Simulation summary

DFT-r2SCAN predicts that Sr-doped, O-deficient Pca2_1 ZrO₂ with Sr on 3.12% of cation sites and O vacancies on 1.56% (charge-compensating) plus 1.56% (uncompensated) of the O sites (unstressed, one Zr₃₁SrO₆₂ special quasi-random structure, single-domain, long axis labelled 1, positive 3 along the polarization relative to the fluorite parent phase) (remark: not checked against measurements) has a piezoelectric charge constant d33 of -2.3 pm/V, a piezoelectric charge constant d31 of -2.5 pm/V, a piezoelectric charge constant d32 of -3.3 pm/V, a piezoelectric charge constant d15 of -3.1 pm/V, a piezoelectric charge constant d24 of 8.5 pm/V and a clamped-film piezoelectric coefficient d33,f along c of -4.15 pm/V.

DFT-r2SCAN gives wz-AlN with a cation-site Fe concentration of 8.33% (zero stress, single Al₄₄Fe₄N₄₈ SQS, monodomain state) (remark: the same calculation in r2SCAN+rVV10 missed its lab check) a piezoelectric charge constant d33 of 5.0 pm/V, a piezoelectric charge constant d31 of -2.1 pm/V, a piezoelectric charge constant d15 of -2.3 pm/V and a clamped-film piezoelectric coefficient d33,f along c of 3.79 pm/V.